Q: What does r2SCAN+rVV10 give for rhombohedral BaBi$_2$O$_4$ (space group R$\bar{3}$m)?
A: The density is 8.334 g/cm³, the mean distance to the nearest neighbour is 2.445 Å, the lattice constant a is 3.708 Å, the lattice constant c is 31.09 Å and the mean distance from the O site to its first shell of neighbours is 2.538 Å.

Q: What does HSE06 give for cubic NiRu (space group Pm$\bar{3}$m) (on the lattice of NiMn)?
A: The calculated band gap is 0.00 eV.